Calculated properties

Formula  Space group  Case  Method  Result
CoH6LaSr  F-43m  -  rev-vdW-DF2  near-Fermi-level density of states (DOS, window half-width ≈ 0.4 eV) 0.329 states/eV per atom; spin polarization around the Fermi energy 12.93 %
MgAgZn2Se4  I-42m  Hg substituting for Zn, 1 in 8  HSE06 hybrid DFT  near-Fermi-level density of states (DOS, window half-width ≈ 0.4 eV) 0.460 states/eV per atom
Ga4Ir3PtSr2  P-4m2  gallium-site aluminum (AlGa) (site 1 of 3), site fraction 1/16  r2SCAN meta-GGA  near-Fermi-level density of states (DOS, window half-width ≈ 0.4 eV) 0.354 states/eV per atom
Hf2Pt3Se5Te5  P1  -  r²SCAN+rVV10  near-Fermi-level density of states (DOS, window half-width ≈ 0.4 eV) 0.287 states/eV per atom